{"formula": "Nb2MnFe2Si", "sg": "Cmcm, no. 63", "xc": "r2SCAN", "average formation energy E_f for a vacancy set [eV]": 2.83}